Simulation summary

HZO (Pc, monoclinic), defect pair of a N-for-O substitution and a W-for-Hf substitution, ordered alloy, ground-state structure in each charge state by DFT-HSE06 (remark: not checked against measurements) => relaxation volume (charge +1, Fermi level at the valence band top) -2.7 Å³, relaxation volume (charge +1, Fermi level at the conduction band bottom) -0.9 Å³, slope of the formation energy with tensile biaxial strain in the (001) plane (charge +1, Fermi level at the valence band top) 36 meV/%, slope of the formation energy with tensile strain under uniaxial stress along [100] (charge +1, Fermi level at the valence band top) -28 meV/%
AlSc (Pm-3m, cubic), Ar bound to the Sc vacancy, Ar adjacent to 8 Al and 6 Sc by DFT-r2SCAN (remark: rough, from a coarse k-mesh) => relaxation volume 13.0 Å³
3C-silicon carbide, defect pair of an Al-for-Si substitution and an Al-for-Si substitution, charge-state-specific ground-state geometry by DD-r2SCAN (remark: not checked against measurements) => relaxation volume (charge 0) 7.3 Å³, slope of the formation energy with tensile biaxial strain in the (001) plane (charge 0, minimum over orientations) -165 meV/%, slope of the formation energy with tensile biaxial strain in the (001) plane (charge 0, maximum over orientations) -101 meV/%, slope of the formation energy with tensile strain under uniaxial stress along [110] (charge 0, minimum over orientations) -121 meV/%, slope of the formation energy with tensile strain under uniaxial stress along [110] (charge 0, maximum over orientations) 14 meV/%
cubic indium oxide, defect pair of a Mg-for-In substitution and a N-for-O substitution, charge-state-specific ground-state geometry by DFT-HSE06 (remark: not checked against measurements) => relaxation volume (charge +1, Fermi level at the valence band top) 0.0 Å³, relaxation volume (charge +1, Fermi level at the conduction band bottom) 5.9 Å³
tungsten carbide (P-6m2, hexagonal), interstitial B (B_i) diffusion, on the way B takes a site of C and pushes that atom out, at the highest saddle for diffusion within the (001) plane, B next to 1 C, host C displaced off the lattice sites by DFT-r2SCAN (remark: rough, from a coarse k-mesh) => relaxation volume 7.5 Å³
wurtzite gallium nitride, defect pair of a Be-for-Ga substitution and a S-for-N substitution, charge-state-specific ground-state geometry by DD-r2SCAN (remark: not checked against measurements) => relaxation volume (charge 0) 4.6 Å³, slope of the formation energy with tensile biaxial strain in the (001) plane (charge 0) -94 meV/%, slope of the formation energy with tensile strain under uniaxial stress along [100] (charge 0, minimum over orientations) -42 meV/%, slope of the formation energy with tensile strain under uniaxial stress along [100] (charge 0, maximum over orientations) -11 meV/%
monoclinic ZrO2 (P21/c), F on O's site next to Ti on Zr's site, in its lowest form at each charge by DFT-r2SCAN (remark: not checked against measurements) => relaxation volume (charge -1, Fermi level at the valence band top) 0.6 Å³, relaxation volume (charge -1, Fermi level at the conduction band bottom) 0.5 Å³
diamond cubic Si (Fd-3m), Al on Si's site next to Au on Si's site, in its lowest form at each charge by DD-r2SCAN (remark: the spin is unsure) => relaxation volume (charge 0) 7.5 Å³, slope of the formation energy with tensile biaxial strain in the (001) plane (charge 0) -59 meV/%, slope of the formation energy with tensile strain under uniaxial stress along [110] (charge 0, minimum over orientations) -64 meV/%, slope of the formation energy with tensile strain under uniaxial stress along [110] (charge 0, maximum over orientations) 9 meV/%
beta-gallium oxide, defect pair of a Ca-for-Ga substitution and a missing O atom, charge-state-specific ground-state geometry by DFT-HSE06 (remark: not checked against measurements) => relaxation volume (charge +1, Fermi level at the valence band top) 9.8 Å³, relaxation volume (charge +1, Fermi level at the conduction band bottom) 17.2 Å³, slope of the formation energy with tensile biaxial strain in the (001) plane (charge +1, Fermi level at the valence band top) -119 meV/%, slope of the formation energy with tensile strain under uniaxial stress along [100] (charge +1, Fermi level at the valence band top) -36 meV/%
periclase (magnesium oxide), Cr interstitial, in the most stable geometry along its diffusion pathway by DFT-PBEsol (remark: not checked against measurements) => relaxation volume (charge +1, Fermi level at the valence band top) 28.4 Å³, relaxation volume (charge +1, Fermi level at the conduction band bottom) 38.2 Å³
iridium monosilicide (Pnma, orthorhombic), S interstitial, ground-state configuration, 1 Si and 3 Ir around S, matrix Si forced out of lattice positions by DFT-r2SCAN (remark: rough, from a coarse k-mesh) => relaxation volume 19.8 Å³
niobium nitride (P-6m2, hexagonal), interstitial O (O_i) diffusion, at the top of the highest barrier on the 3D diffusion pathway, 1 N and 2 Nb neighboring O by DFT-r2SCAN (remark: rough, from a coarse k-mesh) => relaxation volume 9.8 Å³
HfO2 (Pca21), C on O's site next to Y on Hf's site, in its lowest form at each charge by DD-r2SCAN (remark: not checked against measurements) => relaxation volume (charge +1, Fermi level at the valence band top) 10.7 Å³, relaxation volume (charge +1, Fermi level at the conduction band bottom) 12.5 Å³, slope of the formation energy with tensile biaxial strain in the (001) plane (charge +1, Fermi level at the valence band top) -258 meV/%, slope of the formation energy with tensile strain under uniaxial stress along [100] (charge +1, Fermi level at the valence band top) -12 meV/%
alpha-quartz silica (P3221, trigonal), defect pair of a C-for-O substitution and a S-for-O substitution, charge-state-specific ground-state geometry by DFT-r2SCAN (remark: not checked against measurements) => relaxation volume (charge 0) 14.5 Å³, slope of the formation energy with tensile biaxial strain in the (001) plane (charge 0) -33 meV/%, slope of the formation energy with tensile strain under uniaxial stress along [100] (charge 0, minimum over orientations) -68 meV/%, slope of the formation energy with tensile strain under uniaxial stress along [100] (charge 0, maximum over orientations) 17 meV/%
wurtzite aluminum nitride (P63mc, hexagonal), defect pair of a Sc-for-Al substitution and an Y-for-Al substitution, charge-state-specific ground-state geometry by DFT-HSE06 (remark: not checked against measurements) => relaxation volume (charge -1, Fermi level at the valence band top) 22.1 Å³, relaxation volume (charge -1, Fermi level at the conduction band bottom) 15.1 Å³, slope of the formation energy with tensile biaxial strain in the (001) plane (charge -1, Fermi level at the valence band top) -573 meV/%, slope of the formation energy with tensile strain under uniaxial stress along [100] (charge -1, Fermi level at the valence band top, minimum over orientations) -221 meV/%, slope of the formation energy with tensile strain under uniaxial stress along [100] (charge -1, Fermi level at the valence band top, maximum over orientations) -189 meV/%
tantalum nitride (P-62m, hexagonal), Br bound to the Ta vacancy, lowest-energy Ta site, Br coordinated by 6 N and 1 Ta by DFT-r2SCAN (remark: rough, from a coarse k-mesh) => relaxation volume 6.0 Å³
rutile tin dioxide (P42/mnm, tetragonal), defect pair of a N-for-O substitution and a Ta-for-Sn substitution, charge-state-specific ground-state geometry by DFT-r2SCAN (remark: the pair may not be bound; not checked against measurements) => relaxation volume (charge +1, Fermi level at the valence band top) 0.9 Å³, relaxation volume (charge +1, Fermi level at the conduction band bottom) 9.5 Å³
vanadium aluminum carbide (P63/mmc, hexagonal), interstitial O (O_i) diffusion, highest saddle point for diffusion in the (001) plane, O coordinated by 2 Al and 1 V by DFT-r2SCAN (remark: rough, from a coarse k-mesh) => relaxation volume 6.7 Å³
cubic gallium phosphide, defect pair of a Cd-for-Ga substitution and a Zn-for-Ga substitution, charge-state-specific ground-state geometry by DFT-r2SCAN (remark: not checked against measurements) => relaxation volume (charge -1, Fermi level at the valence band top) 7.7 Å³, relaxation volume (charge -1, Fermi level at the conduction band bottom) 10.7 Å³, slope of the formation energy with tensile biaxial strain in the (001) plane (charge -1, Fermi level at the valence band top, minimum over orientations) -64 meV/%, slope of the formation energy with tensile biaxial strain in the (001) plane (charge -1, Fermi level at the valence band top, maximum over orientations) -17 meV/%, slope of the formation energy with tensile strain under uniaxial stress along [110] (charge -1, Fermi level at the valence band top, minimum over orientations) -44 meV/%, slope of the formation energy with tensile strain under uniaxial stress along [110] (charge -1, Fermi level at the valence band top, maximum over orientations) 27 meV/%
α-alumina, defect pair of a Ca-for-Al substitution and a Ca-for-Al substitution, charge-state-specific ground-state geometry by DD-r2SCAN (remark: not checked against measurements) => relaxation volume (charge -1, Fermi level at the valence band top) 23.5 Å³, relaxation volume (charge -1, Fermi level at the conduction band bottom) 15.5 Å³
rhombohedral perovskite lanthanum aluminate, defect pair of a F-for-O substitution and a Sr-for-La substitution, charge-state-specific ground-state geometry by DD-r2SCAN (remark: rough, as the host's stress is far from linear; depends on the cell's size; not checked against measurements) => relaxation volume (charge 0) 0.4 Å³, slope of the formation energy with tensile biaxial strain in the (001) plane (charge 0) 127 meV/%, slope of the formation energy with tensile strain under uniaxial stress along [100] (charge 0, minimum over orientations) 30 meV/%, slope of the formation energy with tensile strain under uniaxial stress along [100] (charge 0, maximum over orientations) 30 meV/%
CuAu-I ordered InGaAs2 (P-4m2), interstitial S, an ordered alloy, in the lowest form on its migration path by DFT-r2SCAN (remark: a rival form or path lies close; not checked against measurements) => relaxation volume (charge 0) 21.9 Å³
zinc-blende indium phosphide (F-43m, cubic), defect pair of a Mg-for-In substitution and an O-for-P substitution, charge-state-specific ground-state geometry by DFT-HSE06 => relaxation volume (charge 0) -26.5 Å³, slope of the formation energy with tensile biaxial strain in the (001) plane (charge 0) 107 meV/%, slope of the formation energy with tensile strain under uniaxial stress along [110] (charge 0, minimum over orientations) 52 meV/%, slope of the formation energy with tensile strain under uniaxial stress along [110] (charge 0, maximum over orientations) 54 meV/%
A-type lanthanum oxide, defect pair of a Si-for-La substitution and a Si-for-La substitution, charge-state-specific ground-state geometry by DFT-HSE06 (remark: not checked against measurements) => relaxation volume (charge 0) -5.0 Å³, slope of the formation energy with tensile biaxial strain in the (001) plane (charge 0) 283 meV/%, slope of the formation energy with tensile strain under uniaxial stress along [100] (charge 0, minimum over orientations) -1 meV/%, slope of the formation energy with tensile strain under uniaxial stress along [100] (charge 0, maximum over orientations) 84 meV/%
vanadium trialuminide (I4/mmm, tetragonal), defect pair of the O interstitial and a missing vanadium atom, tetragonal D0_22-ordered, space group I4/mmm (No. 139) by DFT-r2SCAN => relaxation volume (256-site supercell) 2.1 Å³, distance from the defect atom to the nearest Al atom 1.97 Å, distance from the O defect atom to the center of the vacant site 1.51 Å
BN (F-43m), interstitial Hf, in the lowest form on its migration path by DFT-HSE06 (remark: not checked against measurements) => relaxation volume (charge +4, Fermi level at the valence band top) 24.4 Å³, relaxation volume (charge +4, Fermi level at the conduction band bottom) 26.5 Å³
cubic Y2O3 (Ia-3), Ge on Y's site next to Ge on Y's site, in its lowest form at each charge by DFT-r2SCAN (remark: not checked against measurements) => relaxation volume (charge +2, Fermi level at the valence band top) -20.4 Å³, relaxation volume (charge +2, Fermi level at the conduction band bottom) -11.7 Å³, slope of the formation energy with tensile biaxial strain in the (001) plane (charge +2, Fermi level at the valence band top, minimum over orientations) 105 meV/%, slope of the formation energy with tensile biaxial strain in the (001) plane (charge +2, Fermi level at the valence band top, maximum over orientations) 259 meV/%, slope of the formation energy with tensile strain under uniaxial stress along [110] (charge +2, Fermi level at the valence band top, minimum over orientations) -12 meV/%, slope of the formation energy with tensile strain under uniaxial stress along [110] (charge +2, Fermi level at the valence band top, maximum over orientations) 116 meV/%
cubic BAs (F-43m), Be on B's site next to Si on B's site, in its lowest form at each charge by DD-r2SCAN (remark: not checked against measurements) => relaxation volume (charge 0) 19.1 Å³, slope of the formation energy with tensile biaxial strain in the (001) plane (charge 0, minimum over orientations) -270 meV/%, slope of the formation energy with tensile biaxial strain in the (001) plane (charge 0, maximum over orientations) -257 meV/%, slope of the formation energy with tensile strain under uniaxial stress along [110] (charge 0, minimum over orientations) -133 meV/%, slope of the formation energy with tensile strain under uniaxial stress along [110] (charge 0, maximum over orientations) -120 meV/%
diamond-cubic germanium, defect pair of N on a lattice site and Sb on a lattice site, charge-state-specific ground-state geometry by DFT-HSE06 => relaxation volume (charge 0) -11.8 Å³, slope of the formation energy with tensile biaxial strain in the (001) plane (charge 0) 69 meV/%, slope of the formation energy with tensile strain under uniaxial stress along [110] (charge 0, minimum over orientations) -32 meV/%, slope of the formation energy with tensile strain under uniaxial stress along [110] (charge 0, maximum over orientations) 100 meV/%
tantalum hemicarbide (P-3m1, trigonal), interstitial O (O_i) diffusion, highest saddle on the three-dimensional diffusion path, nearest neighbours of O: 6 Ta, host C displaced from lattice positions by DFT-r2SCAN (remark: rough, from a coarse k-mesh) => relaxation volume 8.7 Å³